Computed values

compound	case	theory	shortest bond length from Cu to the ligand's carboxyl O [Å]	longest bond length from Cu to the ligand's carboxyl O [Å]	bond length from Cu to the ligand's amine N [Å]	shortest bond length from Cu to water [Å]	longest bond length from Cu to water [Å]
aqueous [Cu(C₄H₅NO₄)(H₂O)₂] complex	square pyramidal, doublet, ligand bound by 1 amine N and 2 carboxyl O; ligand, in any protonation state: L-aspartate	B3LYP-D4/C-PCM with no outer waters	1.954	1.999	2.211	2.031	2.050